DFT results

| Crystal | Space group | Theory | Calculated energy gap [eV] |
|---|---|---|---|
| In4Al2N3P3 | Cm, monoclinic | PBE | 0.00 |